Within optB88-vdW//rev-vdW-DF2, surface-bound SiH3CH3 on PtSi (011) in the b < a < c axis setting, Si-terminated (remark: the same calculation in rev-vdW-DF2 missed its lab check) is found to have a ΔE_ads (negative for stable adsorption) of -0.38 eV and a formation energy (gas-phase references: CH4, SiH4, H2) of -0.14 eV. Within r2SCAN on HSE06 geometries, a Mg substitutional (Mg(C)) in cubic diamond (carbon) (charge 0, spin 1, about C3v symmetry, nucleus: C with 4 C at 1.54 to 1.56 Å, 2.53 Å from the atom with the most spin, mean of 3 alike) is found to have an atomic spin population (Voronoi partitioning) of 0.011 electrons.